- TaCuCo4 intermetallic in F-43m: DFT (PBEsol) magnetic moment 0.45 μB per atom
- MnZnGe (manganese zinc germanide) in P4/nmm: r2SCAN meta-GGA (remark: not the ground state) magnetic moment 1.08 μB per atom
- BaMnAs (barium manganese arsenide) in P4/nmm: rVV10+SOC magnetic moment 0.62 μB per atom
- PdNi5 intermetallic in Cmmm: DFT (PBEsol) magnetic moment 0.60 μB per atom
- Fr2MoOI5 in I4mm, ε_[110] = -4.5%, uniaxial: r²SCANh (remark: not the ground state) magnetic moment 0.11 μB per atom
- Ti3RuAg4 intermetallic in P4/mmm, in the unit cell of Ti3RuPd4: r2SCAN meta-GGA magnetic moment 0.07 μB per atom
- CoBi2O6 in P-31m, +0.8% uniaxial strain along [0001]: r²SCAN+rVV10 magnetic moment 0.34 μB per atom
- Ni3Zn in Pm-3m: OFR2 magnetic moment 0.33 μB per atom
- VPt5 intermetallic in Cmmm, in the unit cell of TiPt5: HSEsol magnetic moment 0.18 μB per atom
- NdFe2Si2 (neodymium iron silicide) in I4/mmm: PBEsol+SOC magnetic moment 0.55 μB per atom
- YCo3NiSn intermetallic in P2/m: HSE06 hybrid DFT magnetic moment 1.11 μB per atom
- Co2IrSi3 (cobalt iridium silicide) in P4/mmm, in the unit cell of Ru2IrSi3: DFT-LDA magnetic moment 0.00 μB per atom
- In2MnCdF6 (indium manganese cadmium fluoride) in Fm-3m, in the unit cell of In2MnZnF6: HSE06 hybrid DFT magnetic moment 0.50 μB per atom
- BaNi4O8 (barium nickel oxide) in R-3m: DFT-LDA magnetic moment 0.15 μB per atom
- Fe7Co in Im-3m: WC magnetic moment 2.26 μB per atom
- ZrTiF6 (zirconium titanium fluoride) in Fm-3m: DFT-LDA (remark: not the ground state) magnetic moment 0.25 μB per atom
- K3MgCuBiO6 in C2: PBEsol+SOC magnetic moment 0.08 μB per atom
- TiNbCoSi2 (titanium niobium cobalt silicide) in I-4m2, under 7.5 GPa: DFT (PBEsol) magnetic moment 0.32 μB per atom
- NiPSe3 in C2/m, +1.2% (001) biaxial strain: optB86b-vdW (remark: not the ground state) magnetic moment 0.30 μB per atom
- CeZrPd2Sb2 (cerium zirconium palladium antimonide) in C2/m, ε_[11-20] = +1.5%, uniaxial: r2SCAN meta-GGA magnetic moment 0.00 μB per atom
- Ni2ZrTiO6 in R3: HSE06 hybrid DFT magnetic moment 0.40 μB per atom
- Mg3VO4 (magnesium vanadium oxide) in Cmmm: HSE06 hybrid DFT (remark: not the ground state) magnetic moment 0.38 μB per atom
- AlNiP in P63/mmc, on the lattice of MgNiP: BLYP magnetic moment 0.00 μB per atom
- C38-type MnAlGe, under 10 GPa: HSE06 hybrid DFT magnetic moment 1.08 μB per atom; vs measured: MnAlGe (Cu2Sb type, P4/nmm) at ambient pressure: saturation moment per atom 0.567 μB
- CaFe2Si2 (calcium iron silicide) in I4/mmm, ε_[100] = +1%, uniaxial: SCAN+rVV10 magnetic moment 0.78 μB per atom
- TaFeAuAl intermetallic in F-43m: HSE06 hybrid DFT (remark: not the ground state) magnetic moment 0.44 μB per atom
- AuCrS2 (gold chromium sulfide) in R-3m: WC magnetic moment 0.00 μB per atom
- NaLi2MoF6 (sodium lithium molybdenum fluoride) in R-3, ε_[0001] = -3%, uniaxial: DFT-LDA magnetic moment 0.30 μB per atom
- CaNi4O8 (calcium nickel oxide) in R-3m: PBEsol+SOC magnetic moment 0.14 μB per atom
- CaInCrF6 (calcium indium chromium fluoride) in P312: HSE06 hybrid DFT magnetic moment 0.33 μB per atom
- FeO (iron oxide) in P42/mmc, in the unit cell of CuO: HSE06 hybrid DFT magnetic moment 2.00 μB per atom
- NaVCl3 (sodium vanadium chloride) in P63/mmc: r2SCAN meta-GGA (remark: not the ground state) magnetic moment 0.60 μB per atom